First-principles data

| Formula | Case | Theory | Remark | Electric quadrupole coupling constant C_Q of the O-17 nucleus [MHz] | Asymmetry parameter η of the electric field gradient tensor |
|---|---|---|---|---|---|
| InGaZnO$_{4}$ (amorphous, low density, 5.24 g/cm³) | O atom (bonded to 2 Ga and 1 Zn; 3.43 Å from the defect) at an O vacancy (charge +2; the missing O was bonded to 2 Ga and 1 Zn; nearest metals Ga at 2.3 Å, Ga at 2.8 Å, Zn at 3.4 Å and In at 4.0 Å) | r²SCAN | such values missed their lab check; a learned potential made the glass | 3.84 | 0.75 |